gaseous WF5(NHMe), name: pentafluoro(methylamido)tungsten
functional: binary-encounter-Bethe (BEB) theory on Hartree-Fock orbitals with an ωB97M-V threshold
remark: not checked against measurements; Hartree-Fock's electronic state may differ from DFT's
total electron-impact ionization cross section at the peak: 12.2 Å²
electron kinetic energy at the ionisation cross-section peak (E_peak): 111 eV

gaseous dmp, name: 3-dimethylaminopropyl radical
functional: binary-encounter-Bethe (BEB) theory on Hartree-Fock orbitals with an ωB97M-V threshold
total electron-impact ionization cross section at the peak: 15.4 Å²

gaseous SiPh(OMe)3, name: trimethoxy(phenyl)silane
functional: binary-encounter-Bethe (BEB) theory on Hartree-Fock orbitals with an ωB97M-V threshold
remark: not checked against measurements
total electron-impact ionization cross section at the peak: 27.0 Å²
electron kinetic energy at the ionisation cross-section peak (E_peak): 80 eV

gaseous Si(NEt2)(OMe)3, name: (diethylamino)trimethoxysilane
functional: binary-encounter-Bethe (BEB) theory on Hartree-Fock orbitals with an ωB97M-V threshold
remark: not checked against measurements
total electron-impact ionization cross section at the peak: 27.5 Å²
electron kinetic energy at the ionisation cross-section peak (E_peak): 82 eV

gaseous GeCl2(NH2)2, name: diaminodichlorogermane
functional: binary-encounter-Bethe (BEB) theory on Hartree-Fock orbitals with an ωB97M-V threshold
remark: not checked against measurements
total electron-impact ionization cross section at the peak: 13.9 Å²
electron kinetic energy at the ionisation cross-section peak (E_peak): 74 eV

gaseous ZrH3(SH), name: trihydrido(sulfanyl)zirconium
functional: binary-encounter-Bethe (BEB) theory on Hartree-Fock orbitals with an ωB97M-V threshold
remark: not checked against measurements; Hartree-Fock's electronic state may differ from DFT's
total electron-impact ionization cross section at the peak: 9.73 Å²
electron kinetic energy at the ionisation cross-section peak (E_peak): 62 eV

gaseous BF(OH), name: fluoro(hydroxo)boron
functional: binary-encounter-Bethe (BEB) theory on Hartree-Fock orbitals with an ωB97M-V threshold
remark: not checked against measurements
total electron-impact ionization cross section at the peak: 4.25 Å²
electron kinetic energy at the ionisation cross-section peak (E_peak): 100 eV

gaseous RuCl(CO)4, name: tetracarbonylchlororuthenium
functional: binary-encounter-Bethe (BEB) theory on Hartree-Fock orbitals with an ωB97M-V threshold
remark: not checked against measurements; Hartree-Fock's electronic state may differ from DFT's
total electron-impact ionization cross section at the peak: 17.4 Å²
electron kinetic energy at the ionisation cross-section peak (E_peak): 90 eV

gaseous TiMe4, name: tetramethyltitanium
functional: binary-encounter-Bethe (BEB) theory on Hartree-Fock orbitals with an ωB97M-V threshold
remark: not checked against measurements; Hartree-Fock's electronic state may differ from DFT's
total electron-impact ionization cross section at the peak: 16.6 Å²
electron kinetic energy at the ionisation cross-section peak (E_peak): 72 eV

gaseous RhMe(CO)3, name: tricarbonyl(methyl)rhodium
functional: binary-encounter-Bethe (BEB) theory on Hartree-Fock orbitals with an ωB97M-V threshold
remark: not checked against measurements; Hartree-Fock's electronic state may differ from DFT's
total electron-impact ionization cross section at the peak: 15.8 Å²
electron kinetic energy at the ionisation cross-section peak (E_peak): 88 eV

gaseous RuMeCl3, name: trichloro(methyl)ruthenium
functional: binary-encounter-Bethe (BEB) theory on Hartree-Fock orbitals with an ωB97M-V threshold
remark: not checked against measurements; Hartree-Fock's electronic state may differ from DFT's; a ground state's spin is unsure
total electron-impact ionization cross section at the peak: 16.6 Å²
electron kinetic energy at the ionisation cross-section peak (E_peak): 74 eV

gaseous AlCpMe2, name: (cyclopentadienyl)dimethylaluminium
functional: binary-encounter-Bethe (BEB) theory on Hartree-Fock orbitals with an ωB97M-V threshold
remark: not checked against measurements
total electron-impact ionization cross section at the peak: 19.7 Å²
electron kinetic energy at the ionisation cross-section peak (E_peak): 70 eV